Calculated properties

Formula  Symmetry  System  Method  Remark  Result
β-Si3N4  -  vanadium on the Si site, charge 0, spin 1/2, about Cs symmetry, nucleus: V with 4 N at 1.84 to 1.87 Å, part of the defect and with the most spin  PBEsol on HSE06 geometries  not checked against measurements  quadrupole coupling eQVzz/h of ⁵¹V 5.14 MHz
khatyrkite (CuAl2)  -  Y on the Cu site  DFT-PBEsol  not checked against measurements  relaxation volume 26.4 Å³; slope of the formation energy with tensile biaxial strain in the (001) plane -112 meV/%; slope of the formation energy with tensile strain under uniaxial stress along [100] (minimum over orientations) -53 meV/%; slope of the formation energy with tensile strain under uniaxial stress along [100] (maximum over orientations) -20 meV/%
ordered Hf0.5Zr0.5O2  Cmmm  Cr on the Zr site  DFT-HSE06  a charge may not be stable; this method missed its lab check  highest stable charge 2 e
amorphous ternary oxide containing indium and zinc in a mole ratio of 5 to 1  -  O atom (bonded to 4 In at 2.11 to 2.25 Å), pristine, quenched model 7  r2SCAN with semicore states  such values missed their lab check; a learned potential made the glass  quadrupole coupling C_Q of ¹⁷O 2.07 MHz
second TS in the Ga-N bond-breaking reaction of the GaN model cluster Ga(NH2)2(NH3)-NHGa(NH2)2(NH3) with HF2⁻(aq)  -  3 further explicit waters, etchant at 1 mol/L, a path on which the metal first binds the new group; at this point: Ga-N breaks  ωB97M-V/SMD//B3LYP-D4  -  Ga-N Wiberg bond order (bond to the leaving group) 0.12; intrinsic atomic orbital charge on the central Ga 1.22 e; intrinsic atomic orbital charge on the leaving N -0.99 e
pristine copper (111) substrate  -  C atom (in C10H10La; bonded to H, 2 C and La; one of 10 alike) of reacted LaCp3 (split into C10H10La (on Cu) and C5H5 (on Cu)), at a coverage of 1.14/nm²  r2SCAN+rVV10  other products may be lower  bond length C-H 1.08 Å; shortest bond length C-C 1.41 Å; longest bond length C-C 1.42 Å; bond length C-La 2.79 Å; height above the adsorbate-free surface's top heavy atom 4.5 Å
the second transition state in the aqueous oxidation of the Si-H bond of Si(OH)-H on an edge of a ten-atom cage cut from silicon and capped with H, as on a (100) face (a cluster model of silicon) by H2O2 with NH3  -  3 further explicit waters, etchant at 1 mol/L, its parts already together, multistep oxidation; at this point: H-O forms, Si-H breaks, O-O breaks and H transfer  B3LYP-D4/C-PCM  -  Si-H distance (bond to the leaving group) 1.616 Å; magnitude of the imaginary frequency 642 cm-1
gaseous carbonyl sulfide (COS)  -  C atom (bonded to O and S), isolated molecular species  all-electron r2SCAN ΔSCF on r2SCAN+rVV10 geometries  -  core-level C 1s binding-energy shift (relative to C bonded to 4 H in gaseous CH4) 4.54 eV
fourth transition state in the aqueous cleavage of the Si-N bond of Si(SiH3)2(NH2)-NHSiH3 (a cluster model of silicon-rich nitride) by OH⁻  -  3 further explicit waters, etchant at 1 mol/L, associative path; at this point: H transfer  ωB97M-V/SMD//B3LYP-D4  -  Si-N Wiberg bond order (bond to the leaving group) 0.48; intrinsic atomic orbital charge on the central Si 1.17 e; intrinsic atomic orbital charge on the leaving N -1.02 e
CH3CH2CH2CH3/Rh(100)  -  -  optB88-vdW//rev-vdW-DF2  the same calculation in rev-vdW-DF2 missed its lab check  adsorption energy (negative if bound) -0.64 eV; formation energy (against CH4(g) and H2(g)) 1.31 eV
amorphous ternary oxide containing indium and gallium in a mole ratio of 3 to 1  -  nearest metal to an H on metal at an O vacancy holding one H (charge -1; with two electrons trapped on metals)  LAK ΔSCF on r2SCAN geometries  not checked against measurements; a learned potential made the glass; most sites may ionize in a larger cell; some sites aren't minima in HSE06; most sites are probably less stable than at charge +1  scatter (1σ) of the core-level In 3d binding-energy shift (over 7 sites where that is In) 0.37 eV
clean GaAs(110) surface  -  F atom (bonded to Mo; one of 6 alike) of intact adsorbed MoF6, at a coverage of 0.74/nm²  r2SCAN ΔSCF on r2SCAN+rVV10 geometries  not checked against measurements  initial-state part of the F 1s shift (relative to F bonded to Mo in gaseous MoF6) -1.30 eV
tetragonal Ti2CN  I41/amd  Re in an interstitial position, atomically ordered alloy  PBEsol on r2SCAN geometries  not checked against measurements  solution energy (against bulk Re) 10.02 eV
cubic InP  F-43m  oxygen on the phosphorus sublattice at the P-core 90° Shockley partial dislocation, Burgers vector 1/6⟨112⟩, line along ⟨110⟩, glide plane (111), core structure: glide set, with the double-period reconstruction, one defect per 16.7 Å of line  HSE06 on r2SCAN geometries  not checked against measurements  most stable charge state (at the core, Fermi level at mid-gap) -1 e; most stable charge state (in the bulk, Fermi level at mid-gap) 1 e; transition level above the bulk valence band (+1/0, in the bulk) 1.14 eV
diamond cubic Si  -  substitutional C dopant complexed with a substitutional Te dopant, charge +1, spin 1/2, about C3v symmetry, nucleus: Si with 4 Si at 2.36 Å, 9.24 Å from the atom with the most spin, mean of 3 alike  DD-PBE0 on HSE06 geometries  sensitive to the k-mesh  net spin on the atom (in its Voronoi cell) 0.003 electrons
corundum (Al2O3)  -  C on the Al site complexed with Ga on the Al site, charge 0, spin 1/2, about C1 symmetry, nucleus: Ga with 6 O at 1.79 to 2.23 Å, part of the defect, 3.18 Å from the atom with the most spin  PBEsol on HSE06 geometries  this charge is never the stable one; the sign means little, as η is near 1  quadrupole coupling eQVzz/h of ⁶⁹Ga -28.1 MHz
diffusion of the O interstitial or interstitialcy along the Σ5 (210)[001] symmetric tilt grain boundary in rock-salt TiN  -  -  RPBE  not checked against measurements  migration barrier (along [001]) 0.69 eV; migration barrier (along [1-20]) 2.88 eV; migration barrier in the easiest direction minus the bulk's -0.19 eV; migration barrier in the easiest direction minus the bulk's, plus the segregation energy -5.19 eV
C on Si's site with added H near the interface of nitrided SiO2 on 4H-SiC(11-20)  -  2.3 Å into the 4H-SiC from interface 1  DFT-HSE06  one site in one model  net spin moment (charge state -1) 0.00 μB
GaP (F-43m) with Se on 3.12% of the P sites (7.7×10²⁰ cm⁻³)  -  periodic array of neutral dopants, at the undoped r2SCAN lattice, no spin-orbit coupling  LAK on r2SCAN geometries  the same calculation in HSE06 missed its lab check  calculated change in the band gap on doping (between the host-like band edges) -0.002 eV
amorphous In-Ga-Zn oxide (In:Ga:Zn = 1:4:1)  -  O atom (neighbours Ga at 1.78 Å (which has 3 O), Ga at 1.88 Å (5 O), Zn at 1.93 Å (5 O); 2.77 Å from the defect) at an O vacancy holding one H (charge -1; as H on metal; the missing O was bonded to 3 Ga; nearest metals Ga at 1.6 Å, Ga at 1.7 Å, Ga at 2.1 Å, Ga at 3.4 Å and Ga at 3.5 Å)  LAK ΔSCF on r2SCAN geometries  not checked against measurements; a learned potential made the glass; metals trap two of the electrons, and in HSE06 such forms are almost never as stable as charge +1; without the cell's charged background, about 0.2 eV higher per unit of positive charge  core-level O 1s binding-energy shift (relative to its element's mean in the defect-free film) -0.81 eV
otherwise clean germanium(111)-2×2 with adatoms  -  reaction F* + H* → HF(g) (recombinative desorption) at an adatom and the nearest rest atom (Ge-F and Ge-H), periodic surface cell, 1.66 nm²  rev-vdW-DF2//r2SCAN+rVV10  r2SCAN+rVV10 missed its lab check on barriers  activation barrier 1.11 eV; reverse barrier (from the adsorbed products) 0.50 eV
rock-salt MgO  -  S on the O site, charge +1, spin 1/2, about D2h symmetry, nucleus: Mg with 6 O at 2.07 to 2.18 Å, 4.73 Å from the atom with the most spin, mean of 4 alike  DFT-HSE06  -  quadrupole coupling eQVzz/h of ²⁵Mg 2.21 MHz; field-gradient asymmetry η 0.65; net spin on the atom (in its Voronoi cell) 0.001 electrons
regular Zr-O bond near the interface of orthorhombic Hf0.5Zr0.5O2(100) on amorphous SiO2  -  0.6 Å into the orthorhombic Hf0.5Zr0.5O2 from interface 1, total charge 0, reaction: Zr-O + H2O → Zr-OH + H-O  HISS  one path at one site in one model; a route with other bond changes is lower; not checked against measurements  energy of the transition state relative to the neutral site alone and H2O in the gas 0.34 eV
GaP (F-43m) with S on 1.56% of the P sites (3.9×10²⁰ cm⁻³)  -  periodic array of neutral dopants, at the undoped r2SCAN lattice, no spin-orbit coupling  DFT-r2SCAN  not checked against measurements  shift of the valence band edge on doping (aligned at the host's cores) -0.031 eV; spectral weight kept by the valence band edge 98 %; share of the valence band edge on S 0.5 %; shift of the conduction band edge on doping (aligned at the host's cores) -0.038 eV; spectral weight kept by the conduction band edge 91 %; share of the conduction band edge on S 2.7 %
zinc-blende GaP  -  vacancy on the P sublattice complexed with H in an interstitial position, charge -1, spin 1/2, about Cs symmetry, nucleus: Ga with 4 P at 2.35 to 2.37 Å, 3.97 Å from the atom with the most spin  PBEsol on HSE06 geometries  -  net spin on the atom (in its Voronoi cell) 0.030 electrons
amorphous ternary oxide containing gallium and zinc in a mole ratio of 1 to 5  -  O atom (bonded to 1 Ga and 3 Zn; 3.58 Å from the defect) at an O vacancy (charge +2; the missing O was bonded to 1 Ga and 3 Zn; nearest metals Zn at 2.0 Å, Zn at 2.4 Å, Zn at 2.6 Å, Ga at 2.6 Å and Zn at 3.0 Å)  DFT-r2SCAN  such values missed their lab check; a learned potential made the glass  quadrupole coupling C_Q of ¹⁷O 3.78 MHz; field-gradient asymmetry η 0.40
m-ZrO2  -  Ti on the Zr site, charge -1, spin 1/2, about C1 symmetry, nucleus: Ti with 7 O at 2.03 to 2.34 Å, part of the defect and with the most spin  PBEsol on HSE06 geometries  transition-metal guests' couplings missed their lab check; much of the isotropic part may be the PAW potential's error; the orbital term is left out, and may be large  isotropic ⁴⁷Ti hyperfine coupling a 31.4 MHz
amorphous phase of GeO2  -  one H2O molecule, most stable location in one simulation box, center-to-nearest-atom distance in undisturbed glass: 1.74 Å, shortest contact: H···O 1.75 Å  r2SCAN on r2SCAN+rVV10 geometries  not checked against measurements; a learned potential made the glass  solution energy (from the free gas, negative if bound) -0.55 eV
cubic SrTiO3  -  Au on the Ti site, μi = μi(pure element) for every species  r2SCAN with HSE06 band edges  not checked against measurements  formation energy with Fermi level in mid gap 11.21 eV; most stable charge with Fermi level in mid gap 1 e
diffusion of the pair of substitutional Ti and a vacancy on Si sites along the (110) twin boundary in MnP-type NiSi  -  -  DFT-PBEsol  not checked against measurements  migration barrier (along [001]) 2.12 eV; migration barrier (along [1-10]) 2.12 eV; migration barrier in the easiest direction minus the bulk's 0.94 eV; migration barrier in the easiest direction minus the bulk's, plus the segregation energy -0.56 eV
amorphous ternary oxide containing gallium and zinc in a mole ratio of 5 to 1  -  H atom (neighbours Ga at 1.66 Å (which has 3 O), Ga at 1.73 Å (3 O); nearest O at 2.72 and 2.73 Å) at an O vacancy holding one H (charge +1; as H on metal; the missing O was bonded to 3 Ga; nearest metals Ga at 1.6 Å, Ga at 1.9 Å, Ga at 3.0 Å, Ga at 3.2 Å and Ga at 3.6 Å)  DFT-r2SCAN  such values missed their lab check, which had only other elements; a learned potential made the glass; includes a lasting rearrangement of the glass  quadrupole coupling C_Q of ²H 0.096 MHz; field-gradient asymmetry η 0.11
gaseous TaO(OH)3  -  name: trihydroxooxotantalum  G0W0@ωB97X-D3(BJ)//ωB97X-D3(BJ)  not checked against measurements  binding energy of occupied level 1 (counted from the highest, with levels of like energy grouped) 11.9 eV; binding energy of occupied level 2 (counted from the highest, with levels of like energy grouped) 12.0 eV; binding energy of occupied level 3 (counted from the highest, with levels of like energy grouped) 12.4 eV; binding energy of occupied level 4 (counted from the highest, with levels of like energy grouped) 13.7 eV; binding energy of occupied level 5 (counted from the highest, with levels of like energy grouped) 17.5 eV; binding energy of occupied level 6 (counted from the highest, with levels of like energy grouped) 26.6 eV